Computed values

Q: What does PBEsol on HSE06 geometries give for the C-Sr pair (C(O)–Sr(Zr)) in monoclinic zirconium dioxide in P21/c, no. 14 (charge +1, spin 1/2, on the O site with 3 Zr at a mean 2.09 Å, about C1 symmetry, nucleus: Sr with 6 O at 2.31 to 2.44 Å and 1 C at 2.54 Å, part of the defect, 2.54 Å from the atom with the most spin) (remark: this charge is never the stable one)?
A: The C_Q(⁸⁷Sr) is 82.7 MHz and the spin-up minus spin-down electron count in the atom's Voronoi cell is 0.014 electrons.

Task: estimate the HSE06 hybrid DFT result for the Sr-vacancy pair (Sr(Hf)–V(O)) in monoclinic hafnia in P21/c, no. 14 (charge +1, spin 1/2, on the O site with 3 Hf at a mean 2.08 Å, about C1 symmetry, nucleus: Sr with 7 O at 2.29 to 3.08 Å, part of the defect, 2.34 Å from the atom with the most spin) (remark: this charge is never the stable one; the sign means little, as η is near 1).
Answer: C_Q(⁸⁷Sr) 124 MHz and asymmetry parameter of the electric-field-gradient (EFG) tensor 0.98